BaF<sub>10</sub>Zr<sub>2</sub> (space group C2/c, No. 15) by r2SCAN → quadrupole coupling size (Zr) 21.1 MHz, highest NQR line (Zr) 5.84 MHz
Ba2Au2In (space group C2/c) by r2SCAN → quadrupole coupling size (In) 78.4 MHz, highest NQR line (In) 13.1 MHz
ScMgCu2Ga2 (space group P-3m1) by r2SCAN → quadrupole coupling size (Mg) 4.59 MHz, highest NQR line (Mg) 1.38 MHz, field gradient Vzz (Cu) 4.89 ×10²¹ V/m², field gradient's asymmetry (Cu) 0.00, quadrupole coupling size (Cu) 26.0 MHz, highest NQR line (Cu) 13.0 MHz
MgMnPa2O8 (space group C2) by r2SCAN → quadrupole coupling size (Mn) 8.86 MHz, highest NQR line (Mn) 2.35 MHz
MnRuAs2 (space group Pmn21) by r2SCAN → quadrupole coupling size (Ru) 21.0 MHz, highest NQR line (Ru) 5.91 MHz
AlGaMgTe<sub>4</sub> (space group I-4, No. 82) by r2SCAN+rVV10 → quadrupole coupling size (Ga) 3.45 MHz, highest NQR line (Ga) 1.73 MHz, field gradient Vzz (Al) -0.122 ×10²¹ V/m², field gradient's asymmetry (Al) 0.00, quadrupole coupling size (Al) 0.434 MHz, highest NQR line (Al) 0.130 MHz
HfNbTe<sub>4</sub> (space group C2/m, No. 12) by r2SCAN+rVV10 → quadrupole coupling size (Nb) 50.9 MHz, highest NQR line (Nb) 8.29 MHz
BeKP (space group C2/m, No. 12) by r2SCAN → quadrupole coupling size (Be) 1.15 MHz, highest NQR line (Be) 0.582 MHz, field gradient Vzz (P) 2.34 ×10²¹ V/m², field gradient's asymmetry (P) 0.11
B<sub>2</sub>CrRh<sub>5</sub>Sc<sub>2</sub> (space group P4/mbm, No. 127) by r2SCAN → quadrupole coupling size (Cr) 10.8 MHz, highest NQR line (Cr) 5.41 MHz, field gradient Vzz (B) 0.29 ×10²¹ V/m², field gradient's asymmetry (B) 0.84, quadrupole coupling size (B) 0.286 MHz, highest NQR line (B) 0.159 MHz
In<sub>2</sub>NiY<sub>5</sub> (space group Pbam, No. 55) by r2SCAN → quadrupole coupling size (In) 229 MHz, highest NQR line (In) 38.2 MHz
AmBaCuS<sub>3</sub> (space group Cmcm, No. 63) by r2SCAN → quadrupole coupling size (Cu) 9.82 MHz, highest NQR line (Cu) 5.00 MHz
GeMoSi (space group P4/nmm, No. 129) by r2SCAN → quadrupole coupling size (Ge) 12.8 MHz, highest NQR line (Ge) 2.13 MHz, field gradient Vzz (Si) -4.25 ×10²¹ V/m², field gradient's asymmetry (Si) 0.00
GeNi<sub>4</sub>V (space group C2/m, No. 12) by r2SCAN → quadrupole coupling size (Ge) 27.7 MHz, highest NQR line (Ge) 4.62 MHz
AlNi<sub>4</sub>Zr<sub>5</sub> (space group P4/m, No. 83) by r2SCAN → quadrupole coupling size (Al) 2.60 MHz, highest NQR line (Al) 0.781 MHz
Bi<sub>2</sub>InLa<sub>6</sub>Te<sub>3</sub> (space group C2/m, No. 12) by r2SCAN+rVV10 → quadrupole coupling size (Bi) 45.6 MHz, highest NQR line (Bi) 7.59 MHz
H<sub>2</sub>Mg<sub>3</sub>Mo<sub>2</sub>O<sub>10</sub> (space group P2<sub>1</sub>/c, No. 14) by r2SCAN → quadrupole coupling size (H) 0.289 MHz, highest NQR line (H) 0.217 MHz